According to B3LYP-D4/C-PCM, the second TS in the aqueous Sn-O bond-breaking reaction between HF and the Sn(OH)F₂-OSn(OH)₃ cluster model of SnO₂ (3 further explicit waters, etchant at 1 mol/L, a path on which the metal first binds the new group; at this point: Sn-O breaks) has a Sn–O distance to the leaving group of 3.259 Å and an absolute value of the imaginary frequency of 54 cm⁻¹.
According to ωB97X-D3(BJ), gaseous Sn(OH)(iPr-amd)⁺ (doublet, cation of: (N,N'-diisopropylacetamidinato)(hydroxo)tin) has a tin–oxygen distance of 1.974 Å, a distance from the Sn centre to the nearest ligand N atom of 2.332 Å, a maximum Sn–N distance (central atom to ligand) of 2.344 Å, an angle N-Sn-N of 55 °, a narrowest N–Sn–O angle of 84 ° and a ∠(N–Sn–O)_max of 85 °.